{"formula": "laitakarite (Bi4Se3)", "sg": "R-3m", "case": "+2.4% uniaxial strain along [0001], other dimensions held", "xc": "HSE06+D3(BJ)", "E(ε) − E(0) [meV atom⁻¹]": 2.786, "uniaxial stress (tension positive) [GPa]": 1.216}
{"formula": "C2N2", "sg": "Pbca", "case": "+2% biaxial strain in the (001) plane, other dimensions held", "xc": "rev-vdW-DF2", "E(ε) − E(0) [meV atom⁻¹]": -0.199, "avg. in-plane stress (+ = tension) [GPa]": 0.323}
{"formula": "Bi3Hg4K", "sg": "P4/mmm, tetragonal", "case": "(001)-plane biaxial strain: -4.5%, cell clamped out of plane", "xc": "DFT (PBEsol)", "E(ε) − E(0) [meV atom⁻¹]": 42.66, "avg. in-plane stress (+ = tension) [GPa]": -5.356}
{"formula": "Ta2TiZrN4", "sg": "Pmm2, orthorhombic", "case": "-1% biaxial strain parallel to (001)", "xc": "PET-OMAD-S (machine-learned potential)", "E(ε) − E(0) [meV atom⁻¹]": 3.701, "avg. in-plane stress (+ = tension) [GPa]": -5.710}
{"formula": "VMgO3", "sg": "Cmcm, orthorhombic", "case": "+1.6% biaxial strain parallel to (100)", "xc": "MACE-MPA-0 (machine-learned potential)", "E(ε) − E(0) [meV atom⁻¹]": 5.295, "avg. in-plane stress (+ = tension) [GPa]": 3.560}
{"formula": "SnBa2Te3", "sg": "C2/c, monoclinic", "case": "+0.75% biaxial strain parallel to (001)", "xc": "MACE-MPA-0 (machine-learned potential)", "E(ε) − E(0) [meV atom⁻¹]": 0.778, "avg. in-plane stress (+ = tension) [GPa]": 0.400}
{"formula": "Cu2CaO3", "sg": "Pmmn, orthorhombic", "case": "(001)-plane biaxial strain: +1%, cell clamped out of plane", "xc": "MACE-MPA-0 (machine-learned potential)", "E(ε) − E(0) [meV atom⁻¹]": 1.902, "avg. in-plane stress (+ = tension) [GPa]": 2.352}
{"formula": "wurtzite InSb", "sg": "P63mc, hexagonal", "case": "+2.4% [0001] uniaxial strain", "xc": "HSE12s", "remark": "doubtful: the k-mesh, or the interpolation on it, may be too coarse", "E(ε) − E(0) [meV atom⁻¹]": 5.637, "uniaxial stress (tension positive) [GPa]": 2.334}